CaC₂N₂SeS (#2) by BLYP (remark: doubtful) -> electron effective mass 1.21 mₑ
TiAg₂Cs₂S₄ (#21) by hybrid DFT (HSE06) -> electron effective mass 0.72 mₑ
AlGeSe (R-3m) by r²SCAN+D3(BJ) -> electron effective mass 0.50 mₑ
GaIn₃Se₂S₂ (#8) by HSE06+D3(BJ) (remark: doubtful) -> electron effective mass 0.26 mₑ